Relaxed structures from a DFT study of a Si vacancy near the interface of SiO2 on relaxed Si0.25Ge0.75(001)

They can include metastable forms and reference structures, such as a clean host or a free molecule. Learned potentials proposed many of the starting structures, and made any amorphous part.

A periodic cell (Ge70H4O72Si65, charge -1, net moment 1 μB), relaxed in r2SCAN:
211
Lattice="11.2212 0 0 0 11.2212 0 0.0683 0.5976 30.4881" pbc="T T T"
O 10.655 5.528 0.109
O 11.188 0.333 0.345
O 5.397 9.288 0.433
O 3.594 11.115 0.436
Ge 6.69 1.154 0.466
Ge 1.716 7.437 0.502
Si 4.838 4.819 0.702
Si 6.721 6.385 0.737
Si 1.013 1.512 0.806
Si 10.137 10.393 0.842
Si 9.69 4.493 0.911
Si 5.916 8.383 1.71
Si 2.798 0.391 1.818
Ge 5.711 2.932 1.918
Ge 2.956 5.821 1.878
Ge 8.376 0.202 2.026
Ge 0.147 8.662 1.98
Ge 11.098 3.04 2.134
Ge 8.361 5.763 2.33
Ge 4.216 1.612 3.334
Ge 4.345 7.275 3.294
Ge 7.083 9.833 3.323
Ge 1.627 10.047 3.332
Ge 1.504 4.42 3.35
Ge 9.906 7.287 3.439
Ge 9.745 1.603 3.533
Ge 7.059 4.197 3.589
Ge 5.632 0.1 4.706
Ge 0.077 0.149 4.769
Si 2.879 3.019 4.773
Ge 0.078 5.802 4.799
Ge 5.619 5.756 4.802
Si 2.962 8.638 4.761
Si 8.517 8.63 4.837
Si 8.482 2.955 5.005
Ge 1.521 7.242 6.149
Ge 7.043 1.504 6.213
Ge 1.482 1.613 6.156
Si 4.228 4.377 6.196
Si 9.906 4.397 6.227
Ge 7.109 7.184 6.164
Si 4.277 9.988 6.18
Si 9.896 9.994 6.195
Ge 2.893 0.177 7.575
Ge 0.078 3.004 7.6
Ge 5.646 2.979 7.588
Ge 2.872 5.789 7.59
Ge 8.509 5.786 7.607
Ge 0.073 8.615 7.59
Ge 5.681 8.61 7.57
Ge 8.509 11.363 7.611
Ge 4.258 1.596 9.045
Ge 9.888 1.596 9.027
Ge 1.491 4.379 9.041
Ge 7.108 4.359 9.029
Ge 4.273 7.211 9.012
Ge 9.88 7.217 9.044
Ge 1.497 9.995 9.036
Ge 7.098 9.971 9.036
Si 2.907 3.019 10.437
Si 8.536 2.998 10.432
Ge 0.049 5.764 10.444
Ge 5.659 5.772 10.426
Si 2.905 8.606 10.426
Si 8.477 8.606 10.437
Ge 0.07 11.403 10.457
Ge 5.684 11.393 10.451
Ge 1.533 1.631 11.834
Ge 7.123 1.64 11.824
Si 4.263 4.389 11.83
Si 9.901 4.355 11.842
Ge 1.509 7.177 11.804
Ge 7.074 7.202 11.826
Si 4.285 9.965 11.807
Si 9.846 9.988 11.784
Ge 11.232 8.567 13.122
Ge 5.715 3.086 13.231
Ge 8.454 5.721 13.194
Ge 2.964 11.404 13.201
Ge 8.516 11.409 13.216
Ge 0.153 3.055 13.282
Ge 2.9 5.765 13.276
Ge 5.61 8.569 13.266
Ge 1.442 9.97 14.469
Ge 4.38 1.637 14.645
Ge 9.906 1.657 14.629
Ge 9.869 7.118 14.569
Ge 7.089 9.987 14.613
Ge 6.989 4.54 14.78
Ge 4.222 7.146 14.792
Ge 1.601 4.382 14.863
Si 8.527 8.582 15.909
Si 8.494 3.09 15.976
Si 2.677 8.59 15.998
Ge 0.109 11.383 15.961
Ge 5.73 11.39 16.1
Si 3.054 2.879 16.231
Ge 0.056 5.854 16.168
Ge 5.479 5.765 16.411
Si 7.715 1.188 17.025
Si 10.287 9.581 17.109
Ge 3.731 10.399 17.114
Si 2.032 0.907 17.165
Si 7.03 7.426 17.326
Si 0.792 7.877 17.322
Ge 9.937 4.24 17.508
H 10.941 3.194 18.013
Si 4.369 3.673 18.218
O 7.849 6.437 18.319
O 6.46 8.625 18.343
O 8.369 1.101 18.54
O 9.843 10.048 18.636
H 3.939 10.101 18.593
O 1.772 0.874 18.822
O 3.267 4.708 18.899
O 4.032 2.197 18.961
O 0.891 7.704 18.981
O 5.821 3.859 19.051
Si 8.811 5.509 19.194
Si 8.973 11.127 19.461
O 0.808 5.207 19.739
Si 2.769 1.684 19.813
O 9.847 6.528 19.942
Si 6.614 9.164 19.854
Si 0.228 6.683 20.046
Si 2.191 4.481 20.084
O 7.669 10.371 20.056
O 7.912 4.75 20.325
O 1.889 2.932 20.355
O 5.163 9.656 20.422
Si 6.361 4.304 20.519
O 9.929 0.581 20.589
O 7.106 7.971 20.851
O 5.393 5.507 21.012
O 3.344 0.902 21.104
O 3.768 7.52 21.163
O 2.789 5.094 21.454
O 0.605 7.121 21.552
Si 4.361 8.945 21.641
Si 4.062 6.035 21.727
O 6.342 3.242 21.773
Si 10.661 11.424 21.981
O 1.048 11.499 22.029
O 3.126 9.799 22.204
O 10.272 9.888 22.268
Si 2.626 11.333 22.312
Si 6.933 7.995 22.458
O 5.484 8.664 22.801
O 7.06 6.493 22.996
Si 0.363 6.77 23.1
O 10.123 1.163 23.152
O 8.063 8.863 23.178
O 4.195 6.067 23.342
Si 6.436 2.976 23.375
O 10.908 5.317 23.36
Si 9.617 9.078 23.485
O 7.767 2.13 23.716
O 10.483 7.76 23.723
O 3.054 0.619 23.79
O 5.212 2.046 23.854
O 1.75 6.921 23.907
Si 9.253 1.907 24.278
O 6.408 4.344 24.268
Si 7.072 5.816 24.456
Si 3.111 6.32 24.518
O 9.913 3.315 24.627
Si 10.066 4.901 24.685
Si 4.125 1.319 24.786
O 8.623 5.612 24.868
O 9.639 9.861 24.86
O 2.83 4.929 25.276
O 6.337 6.835 25.51
O 3.746 7.372 25.563
O 9.301 1.051 25.66
O 3.331 2.411 25.666
O 4.809 11.524 25.867
O 10.953 5.27 25.983
Si 10.029 10.873 26.009
O 0.431 10.994 26.092
Si 3.316 3.853 26.364
Si 5.131 7.542 26.383
O 5.194 9.119 26.791
O 4.752 4.23 27.005
Si 4.465 10.544 27.127
O 2.836 10.453 27.179
O 9.497 10.239 27.399
Si 1.371 11.083 27.417
O 2.309 3.837 27.608
Si 10.781 5.137 27.575
O 1.4 1.409 27.836
O 5.1 6.722 27.781
O 9.285 5.616 27.977
O 11.029 3.604 28.086
Si 5.309 5.168 28.196
O 6.866 4.751 28.339
O 0.645 6.135 28.264
Si 1.253 2.91 28.378
O 0.629 10.237 28.585
O 4.947 11.1 28.602
Si 10.301 9.742 28.707
O 10.368 8.151 28.924
Si 8.123 5.437 29.08
Si 0.235 7.087 29.52
O 4.573 4.966 29.625
H 7.456 2.315 29.72
O 7.576 6.834 29.743
O 1.587 2.9 29.953
O 9.537 10.401 29.961
Si 5.092 11.313 30.236
O 8.719 4.478 30.264
H 2.78 9.057 30.443

A periodic cell (Ge70H4O72Si65, charge -1, net moment 1 μB), relaxed in r2SCAN:
211
Lattice="11.2212 0 0 0 11.2212 0 0.0683 0.5976 30.4881" pbc="T T T"
O 10.567 5.588 0.124
O 11.124 0.334 0.331
O 5.373 9.291 0.442
O 3.574 11.118 0.405
Ge 6.655 1.17 0.473
Ge 1.666 7.443 0.502
Si 4.795 4.828 0.677
Si 6.684 6.385 0.715
Si 0.972 1.506 0.75
Si 10.087 10.384 0.835
Si 9.642 4.505 0.91
Si 5.88 8.381 1.717
Si 2.759 0.396 1.779
Ge 5.655 2.948 1.915
Ge 2.913 5.832 1.872
Ge 8.332 0.206 2.025
Ge 0.097 8.669 1.987
Ge 11.072 3.047 2.098
Ge 8.303 5.765 2.33
Ge 4.147 1.631 3.323
Ge 1.445 4.442 3.344
Ge 4.289 7.295 3.295
Ge 7.025 9.855 3.333
Ge 1.573 10.074 3.325
Ge 9.838 7.304 3.441
Ge 9.697 1.631 3.516
Ge 6.984 4.222 3.597
Ge 5.564 0.13 4.712
Ge 0.016 0.177 4.768
Si 2.81 3.042 4.771
Ge 0.012 5.824 4.802
Ge 5.55 5.785 4.816
Si 2.9 8.668 4.764
Si 8.454 8.655 4.847
Si 8.421 2.981 5.001
Ge 6.969 1.546 6.225
Ge 1.407 1.648 6.163
Si 4.144 4.412 6.202
Si 9.83 4.432 6.236
Ge 7.036 7.22 6.178
Ge 1.446 7.278 6.156
Si 4.202 10.025 6.192
Si 9.827 10.03 6.204
Ge 2.813 0.218 7.591
Ge 8.433 0.179 7.625
Ge 5.555 3.028 7.6
Ge 11.221 3.041 7.612
Ge 2.791 5.827 7.606
Ge 8.43 5.825 7.626
Ge 5.607 8.652 7.585
Ge 11.218 8.653 7.607
Ge 9.799 1.648 9.046
Ge 7.002 4.42 9.048
Ge 4.188 7.261 9.027
Ge 4.159 1.653 9.07
Ge 1.396 4.428 9.062
Ge 9.788 7.27 9.069
Ge 1.409 10.048 9.059
Ge 7.012 10.023 9.059
Si 8.413 3.043 10.438
Si 2.826 8.662 10.442
Ge 5.591 0.231 10.47
Ge 11.197 0.238 10.489
Si 2.799 3.077 10.477
Ge 11.165 5.806 10.47
Ge 5.574 5.854 10.47
Si 8.386 8.667 10.474
Si 9.738 4.411 11.847
Ge 1.418 7.235 11.801
Si 4.199 10.033 11.833
Si 9.74 10.062 11.828
Ge 1.405 1.698 11.896
Ge 7.022 1.69 11.867
Si 4.176 4.451 11.854
Ge 6.97 7.311 11.9
Ge 11.152 8.636 13.121
Ge 8.332 5.79 13.239
Ge 2.89 11.474 13.225
Ge 5.617 3.146 13.273
Ge 11.139 3.098 13.31
Ge 2.808 5.838 13.275
Ge 8.391 11.464 13.296
Ge 5.529 8.716 13.37
Ge 1.359 10.042 14.469
Ge 9.781 7.202 14.562
Ge 4.309 1.683 14.697
Ge 1.396 4.452 14.748
Ge 9.709 1.705 14.773
Ge 6.888 4.589 14.844
Ge 4.126 7.236 14.801
Ge 6.987 10.149 14.83
Si 2.718 2.878 16.026
Si 8.444 8.597 15.967
Si 2.636 8.707 15.996
Ge 11.2 11.393 15.973
Ge 11.228 5.961 16.123
Si 8.338 3.194 16.17
Ge 5.7 0.468 16.406
Ge 5.34 5.823 16.424
Si 1.889 0.944 17.145
Si 10.25 9.563 17.135
Ge 3.664 10.509 17.163
Si 0.8 7.927 17.298
Si 6.969 7.406 17.386
Ge 9.94 4.38 17.497
Si 3.978 3.763 17.803
Si 7.198 2.062 17.932
H 10.95 3.324 17.973
O 7.687 6.338 18.384
O 6.531 8.661 18.393
O 8.447 1.135 18.488
O 2.942 4.786 18.634
O 9.893 10.084 18.663
H 3.739 10.162 18.654
O 1.705 1.066 18.798
O 3.977 2.446 18.904
O 0.969 7.708 18.943
Si 8.846 5.604 19.218
O 6.699 2.945 19.269
Si 9.046 11.204 19.451
Si 2.76 1.817 19.777
O 9.818 6.76 19.846
O 0.657 5.261 19.883
Si 6.74 9.217 19.889
Si 2.103 4.573 20.001
Si 0.202 6.805 20.042
O 7.75 10.459 20.075
O 1.903 3.033 20.42
O 8.109 4.795 20.431
O 5.3 9.71 20.457
O 10.031 0.656 20.562
Si 6.735 3.937 20.578
O 5.446 4.947 20.761
O 7.262 8.025 20.881
O 3.344 0.899 20.983
O 4.312 7.385 21.142
O 2.866 5.27 21.228
O 0.571 7.342 21.517
Si 4.33 5.82 21.571
Si 4.577 8.901 21.656
O 6.781 3.094 21.965
O 1.122 11.339 22.009
Si 10.73 11.438 21.956
O 3.252 9.705 22.093
O 10.155 9.957 22.235
Si 2.725 11.247 22.199
Si 7.063 7.928 22.481
O 6.948 6.38 22.922
O 5.692 8.747 22.857
O 10.285 1.233 23.124
Si 0.545 6.952 23.076
O 4.368 5.737 23.203
O 11.008 5.546 23.339
O 8.312 8.477 23.298
Si 9.75 9.117 23.538
Si 6.657 2.865 23.562
O 3.206 0.547 23.664
O 2.031 6.892 23.67
O 5.336 2.017 23.91
O 10.918 8.067 23.881
O 7.897 1.948 24.031
Si 9.479 1.947 24.318
Si 3.307 6.197 24.347
O 9.989 3.452 24.427
O 6.627 4.268 24.398
Si 7.165 5.801 24.425
Si 10.165 5.024 24.615
Si 4.186 1.26 24.743
O 8.744 5.77 24.748
O 9.544 10.059 24.805
O 2.909 4.903 25.217
O 3.941 7.312 25.33
O 6.479 6.82 25.507
O 3.33 2.353 25.567
O 9.766 1.211 25.737
O 4.812 11.469 25.862
O 10.988 5.294 25.977
Si 10.17 10.892 26.003
O 0.568 10.733 26.069
Si 3.317 3.784 26.298
Si 5.212 7.498 26.305
O 5.237 9.063 26.77
O 4.731 4.115 27.013
Si 4.521 10.489 27.134
O 2.902 10.371 27.261
O 9.562 10.291 27.377
Si 1.427 10.985 27.427
O 2.253 3.77 27.493
Si 10.763 5.106 27.559
O 1.361 1.343 27.725
O 5.061 6.646 27.675
O 9.259 5.583 27.948
O 10.988 3.553 28.016
Si 5.279 5.114 28.16
Si 1.21 2.843 28.285
O 6.841 4.724 28.324
O 0.618 6.067 28.31
O 0.655 10.223 28.635
O 5.016 11.072 28.595
Si 10.316 9.742 28.697
O 10.366 8.142 28.848
Si 8.095 5.424 29.058
Si 0.196 7.079 29.514
O 4.539 4.973 29.596
H 7.419 2.333 29.728
O 7.54 6.823 29.716
O 1.546 2.833 29.862
O 9.518 10.365 29.948
Si 5.089 11.312 30.233
O 8.692 4.479 30.252
H 2.732 9.063 30.447

A periodic cell (Ge70H4O72Si65), relaxed in r2SCAN:
211
Lattice="11.2212 0 0 0 11.2212 0 0.0683 0.5976 30.4881" pbc="T T T"
O 10.618 5.531 0.11
O 11.14 0.302 0.353
O 5.401 9.29 0.42
O 3.588 11.111 0.431
Ge 6.685 1.171 0.486
Ge 1.695 7.431 0.511
Si 4.823 4.845 0.707
Si 6.715 6.385 0.734
Si 0.981 1.465 0.81
Si 10.09 10.362 0.848
Si 9.674 4.477 0.915
Si 5.902 8.385 1.707
Si 2.78 0.37 1.816
Ge 5.679 2.942 1.914
Ge 2.935 5.822 1.887
Ge 8.351 0.195 2.038
Ge 0.114 8.647 1.985
Ge 11.088 3.026 2.124
Ge 8.342 5.75 2.328
Ge 4.183 1.613 3.327
Ge 4.323 7.284 3.292
Ge 7.05 9.835 3.332
Ge 1.598 10.038 3.329
Ge 1.477 4.417 3.351
Ge 9.875 7.277 3.443
Ge 9.724 1.602 3.53
Ge 7.023 4.201 3.588
Ge 5.597 0.107 4.708
Ge 0.051 0.148 4.764
Si 2.85 3.018 4.772
Ge 0.048 5.797 4.802
Ge 5.59 5.763 4.801
Si 2.932 8.639 4.761
Si 8.486 8.628 4.837
Si 8.45 2.957 4.998
Ge 1.488 7.246 6.147
Ge 7.007 1.515 6.212
Ge 1.447 1.614 6.151
Si 4.196 4.384 6.19
Si 9.868 4.398 6.225
Ge 7.075 7.188 6.165
Si 4.238 9.995 6.179
Si 9.865 9.997 6.189
Ge 8.475 0.148 7.6
Ge 2.854 0.183 7.574
Ge 0.041 3.004 7.594
Ge 5.608 2.994 7.589
Ge 2.839 5.794 7.582
Ge 8.472 5.79 7.608
Ge 0.038 8.621 7.587
Ge 5.644 8.616 7.564
Ge 4.21 1.613 9.04
Ge 9.844 1.605 9.021
Ge 1.452 4.387 9.025
Ge 7.064 4.377 9.037
Ge 4.234 7.219 9.004
Ge 9.841 7.226 9.039
Ge 1.455 10.006 9.037
Ge 7.06 9.983 9.021
Si 2.858 3.039 10.435
Si 8.49 3.006 10.429
Ge 5.618 5.8 10.437
Ge 11.235 5.768 10.428
Si 2.865 8.611 10.416
Si 8.434 8.621 10.424
Ge 5.645 11.41 10.426
Ge 11.244 11.417 10.455
Ge 1.465 1.663 11.833
Ge 7.066 1.651 11.818
Si 4.218 4.405 11.828
Si 9.851 4.375 11.826
Ge 1.469 7.177 11.791
Ge 7.032 7.247 11.838
Si 4.249 9.986 11.777
Si 9.795 9.999 11.776
Ge 11.181 8.565 13.094
Ge 2.918 11.42 13.146
Ge 5.672 3.108 13.23
Ge 8.415 5.746 13.176
Ge 8.454 11.415 13.207
Ge 0.071 3.084 13.296
Ge 2.871 5.791 13.278
Ge 5.569 8.632 13.278
Ge 1.41 9.976 14.395
Ge 4.329 1.615 14.597
Ge 9.822 1.66 14.624
Ge 9.823 7.135 14.566
Ge 7.052 10.03 14.666
Ge 1.525 4.424 14.85
Ge 6.971 4.569 14.761
Ge 4.213 7.185 14.778
Si 2.653 8.633 15.943
Si 8.461 8.56 15.929
Ge 0.041 11.359 15.858
Si 8.423 3.079 15.981
Si 2.91 2.813 16.129
Ge 5.704 11.474 16.136
Ge 11.238 5.91 16.194
Ge 5.426 5.758 16.386
Si 1.911 0.86 17.098
Si 10.206 9.631 17.058
Ge 3.69 10.43 17.089
Si 0.773 7.98 17.281
Si 7.027 1.883 17.427
Si 6.989 7.381 17.366
Ge 9.886 4.248 17.491
O 5.982 3.035 18.017
H 10.899 3.23 18.041
Si 4.335 3.283 17.984
O 7.832 6.465 18.436
O 6.394 8.572 18.405
O 9.684 10.282 18.491
O 8.032 1.255 18.601
H 3.852 10.112 18.578
O 1.593 0.839 18.753
O 3.971 1.958 18.947
O 3.632 4.479 18.915
O 0.981 7.87 18.943
Si 8.895 5.571 19.221
Si 8.803 11.28 19.388
O 1.141 5.345 19.515
Si 2.625 1.586 19.745
Si 2.385 4.43 19.95
O 10.048 6.539 19.851
Si 0.427 6.734 19.94
Si 6.595 9.154 19.881
O 7.609 10.389 20.053
O 1.858 2.938 20.212
O 9.831 0.661 20.525
O 5.164 9.6 20.535
O 8.097 5.004 20.581
O 7.167 7.968 20.906
O 5.462 5.43 21.038
O 3.091 0.79 21.068
O 3.794 7.447 21.256
O 2.884 4.979 21.395
O 0.753 7.12 21.479
Si 6.884 4.973 21.592
Si 4.356 8.886 21.735
Si 4.092 5.943 21.755
Si 10.485 11.431 21.939
O 9.88 9.947 22.182
O 0.879 11.3 22.165
O 3.137 9.749 22.319
Si 2.497 11.253 22.348
O 6.824 3.58 22.379
Si 6.96 7.904 22.488
O 7.048 6.207 22.886
O 5.524 8.53 22.877
Si 0.52 6.875 23.043
O 9.959 1.226 23.078
O 10.997 5.467 23.357
O 4.285 5.89 23.367
O 8.151 8.424 23.385
Si 9.625 9.08 23.501
O 3.032 0.669 23.748
O 10.786 8.001 23.682
O 1.925 6.943 23.818
Si 6.548 3.005 23.88
O 5.174 2.193 23.981
O 7.716 1.985 24.282
Si 9.33 1.923 24.378
O 9.854 3.431 24.444
Si 3.208 6.3 24.525
Si 7.194 5.845 24.612
Si 10.169 4.977 24.654
Si 4.048 1.359 24.809
O 6.553 4.38 24.783
O 8.775 5.817 24.8
O 9.555 9.982 24.804
O 2.83 4.991 25.362
O 6.465 7.034 25.407
O 3.874 7.415 25.474
O 9.724 1.147 25.738
O 3.213 2.434 25.662
O 4.745 11.558 25.871
O 11.002 5.206 26
Si 10.16 10.834 26.009
O 0.559 10.729 26.076
Si 3.258 3.851 26.416
Si 5.214 7.615 26.351
O 5.258 9.171 26.794
O 4.703 4.172 27.057
Si 4.5 10.579 27.165
O 2.889 10.409 27.282
O 9.551 10.225 27.373
Si 1.403 11.001 27.448
O 2.232 3.81 27.631
Si 10.77 5.093 27.598
O 1.321 1.361 27.734
O 5.197 6.692 27.666
O 9.262 5.585 27.94
O 10.97 3.551 28.096
Si 5.319 5.153 28.186
O 6.867 4.709 28.32
O 0.629 6.088 28.285
Si 1.19 2.835 28.366
O 0.637 10.22 28.64
O 5.009 11.153 28.609
Si 10.305 9.721 28.717
O 10.369 8.125 28.889
Si 8.115 5.411 29.074
Si 0.225 7.069 29.528
O 4.565 5.05 29.606
H 7.445 2.309 29.727
O 7.552 6.806 29.723
O 1.56 2.792 29.923
O 9.506 10.368 29.951
O 8.719 4.458 30.25
Si 5.107 11.333 30.261
H 2.753 9.051 30.441

A periodic cell (Ge70H4O72Si65), relaxed in r2SCAN:
211
Lattice="11.2212 0 0 0 11.2212 0 0.0683 0.5976 30.4881" pbc="T T T"
O 10.65 5.518 0.112
O 11.193 0.359 0.337
O 5.386 9.294 0.445
O 3.586 11.123 0.438
Ge 6.682 1.158 0.469
Ge 1.708 7.43 0.494
Si 4.826 4.819 0.703
Si 6.712 6.385 0.737
Si 1.009 1.537 0.829
Si 10.136 10.411 0.806
Si 9.681 4.492 0.919
Si 5.907 8.383 1.712
Si 2.794 0.396 1.821
Ge 5.705 2.935 1.919
Ge 2.945 5.821 1.88
Ge 8.375 0.2 2.015
Ge 0.137 8.671 1.958
Ge 11.079 3.043 2.163
Ge 8.352 5.768 2.334
Ge 4.212 1.615 3.338
Ge 4.334 7.273 3.298
Ge 7.083 9.835 3.322
Ge 1.615 10.046 3.326
Ge 1.497 4.424 3.36
Ge 9.902 7.295 3.432
Ge 9.727 1.595 3.544
Ge 7.051 4.199 3.591
Ge 5.629 0.102 4.707
Ge 0.069 0.145 4.772
Si 2.874 3.02 4.779
Ge 0.07 5.809 4.801
Ge 5.61 5.755 4.806
Si 2.951 8.64 4.762
Si 8.514 8.632 4.838
Si 8.467 2.955 5.013
Ge 7.03 1.507 6.226
Ge 1.475 1.611 6.157
Si 4.222 4.377 6.205
Si 9.899 4.398 6.227
Ge 1.513 7.244 6.156
Ge 7.103 7.183 6.163
Si 4.271 9.988 6.179
Si 9.891 9.992 6.203
Ge 2.889 0.176 7.577
Ge 0.073 3.003 7.599
Ge 5.633 2.98 7.605
Ge 2.865 5.79 7.596
Ge 8.501 5.785 7.609
Ge 0.067 8.613 7.602
Ge 5.675 8.609 7.569
Ge 8.502 11.364 7.616
Ge 9.886 1.595 9.029
Ge 1.484 4.376 9.045
Ge 7.104 4.364 9.04
Ge 4.268 7.213 9.015
Ge 1.499 9.993 9.043
Ge 7.092 9.97 9.037
Ge 4.241 1.594 9.061
Ge 9.873 7.209 9.052
Si 8.536 2.997 10.435
Ge 5.651 5.78 10.436
Si 2.905 8.603 10.436
Si 8.472 8.607 10.439
Si 2.889 3.019 10.455
Ge 0.045 5.756 10.454
Ge 0.07 11.402 10.461
Ge 5.677 11.387 10.456
Ge 7.119 1.638 11.819
Si 4.258 4.39 11.834
Ge 1.508 7.17 11.809
Ge 7.071 7.217 11.84
Si 4.281 9.967 11.823
Si 9.854 9.977 11.782
Ge 1.51 1.627 11.865
Si 9.893 4.347 11.855
Ge 11.233 8.558 13.13
Ge 5.718 3.086 13.225
Ge 8.455 5.729 13.19
Ge 2.952 11.397 13.218
Ge 8.521 11.409 13.202
Ge 0.132 3.06 13.33
Ge 2.898 5.759 13.281
Ge 5.596 8.572 13.298
Ge 1.442 9.952 14.485
Ge 4.382 1.643 14.637
Ge 9.88 7.099 14.575
Ge 7.151 9.968 14.618
Ge 9.899 1.596 14.671
Ge 6.978 4.557 14.762
Ge 4.227 7.129 14.808
Ge 1.614 4.372 14.88
Si 8.537 8.538 15.938
Si 8.508 3.15 15.973
Si 2.695 8.575 16.006
Ge 0.115 11.341 16.007
Ge 5.72 11.373 16.081
Si 3.068 2.865 16.245
Ge 0.075 5.84 16.174
Ge 5.486 5.754 16.428
Si 7.46 1.458 17.126
Si 10.317 9.507 17.13
Ge 3.737 10.382 17.136
Si 2.042 0.899 17.182
Si 0.827 7.842 17.335
Si 7.023 7.413 17.369
Ge 9.961 4.247 17.539
H 10.939 3.164 18.012
Si 4.376 3.645 18.234
O 8.494 0.944 18.263
O 7.85 6.423 18.351
O 6.45 8.604 18.387
H 3.981 10.095 18.609
O 9.851 9.915 18.669
O 1.783 0.855 18.832
O 3.28 4.69 18.89
O 4.042 2.173 18.984
O 0.913 7.685 18.989
O 5.839 3.834 19.052
Si 8.818 5.503 19.228
Si 8.995 11.073 19.385
O 0.816 5.185 19.704
Si 2.769 1.669 19.835
Si 6.604 9.206 19.879
O 9.865 6.514 19.96
O 7.615 10.469 19.967
Si 2.2 4.472 20.077
Si 0.25 6.659 20.051
O 1.889 2.926 20.349
O 7.917 4.727 20.341
O 5.152 9.683 20.445
O 9.929 0.592 20.486
Si 6.356 4.301 20.532
O 7.168 8.09 20.921
O 5.402 5.522 21.004
O 3.314 0.891 21.133
O 3.787 7.533 21.154
O 2.804 5.096 21.433
O 0.662 7.063 21.549
Si 4.067 6.048 21.725
Si 4.345 8.961 21.661
O 6.303 3.23 21.767
Si 10.61 11.414 21.915
O 0.998 11.471 22.026
O 3.089 9.791 22.213
O 10.172 9.878 22.155
Si 2.579 11.321 22.334
Si 6.937 8.076 22.528
O 5.464 8.706 22.829
O 7.069 6.555 23.011
O 10.028 1.158 23.056
Si 0.352 6.73 23.093
O 4.167 6.089 23.337
O 8.029 8.95 23.314
Si 6.384 2.985 23.378
O 10.922 5.27 23.369
Si 9.625 9.086 23.444
O 10.396 7.7 23.585
O 7.707 2.133 23.719
O 3.006 0.615 23.807
O 5.148 2.073 23.855
O 1.712 6.928 23.939
Si 9.203 1.879 24.234
O 6.371 4.375 24.231
Si 7.068 5.828 24.452
Si 3.09 6.329 24.528
O 9.896 3.267 24.602
Si 10.056 4.852 24.681
Si 4.082 1.324 24.8
O 9.929 9.85 24.793
O 8.615 5.572 24.851
O 2.825 4.93 25.275
O 6.336 6.837 25.517
O 9.248 0.981 25.586
O 3.741 7.378 25.566
O 3.289 2.408 25.69
O 4.792 11.53 25.864
O 10.932 5.215 25.988
Si 10.089 10.882 25.981
O 0.46 11.157 26.147
Si 3.3 3.858 26.375
Si 5.127 7.544 26.388
O 5.195 9.123 26.791
O 4.744 4.227 27.004
Si 4.468 10.548 27.131
O 2.841 10.454 27.196
O 9.53 10.195 27.337
Si 1.4 11.123 27.47
O 2.304 3.868 27.628
Si 10.769 5.109 27.582
O 5.094 6.72 27.782
O 1.495 1.417 27.979
O 9.273 5.59 27.984
O 11.034 3.584 28.111
Si 5.298 5.165 28.198
O 0.623 6.129 28.256
Si 1.276 2.938 28.433
O 6.852 4.741 28.351
O 0.632 10.227 28.582
O 4.955 11.104 28.606
Si 10.303 9.737 28.68
O 10.355 8.151 28.938
Si 8.112 5.424 29.088
Si 0.222 7.077 29.517
O 4.559 4.968 29.628
H 7.448 2.321 29.725
O 7.57 6.826 29.748
O 9.538 10.437 29.915
O 1.587 2.986 30.014
Si 5.086 11.317 30.24
O 8.707 4.472 30.279
H 2.778 9.046 30.44
